At the DD-PBE0 on HSE06 geometries level, an interstitial N atom (N_i) in alpha-Al2O3 (R-3c, rhombohedral) (charge 0, spin 1/2, about C1 symmetry, nucleus: Al with 6 O at 1.72 to 1.98 Å, 2.51 Å from the atom with the most spin) shows a quadrupole coupling eQVzz/h of ²⁷Al of -15.6 MHz and a net spin on the atom (in its Voronoi cell) of 0.004 electrons.
At the r2SCAN on HSE06 geometries level, As substituting for N (AsN) in wurtzite AlN (charge +1, spin 1/2, about C3v symmetry, nucleus: Al with 3 N at 1.85 to 1.86 Å and 1 As at 2.47 Å, 2.47 Å from the atom with the most spin) shows a quadrupole coupling eQVzz/h of ²⁷Al of 17.7 MHz and a net spin on the atom (in its Voronoi cell) of 0.071 electrons.